Calculations on HfTi3O8 (P2/m) (-1.5% biaxial strain in the (001) plane, other dimensions held) with PBE yield a hole effective mass (harmonic mean over directions) of 2.329 m0, an energy difference ΔE with respect to the unstrained lattice of 8.116 meV atom⁻¹ and an average of the two in-plane principal stresses (tension taken as positive) of -7.939 GPa.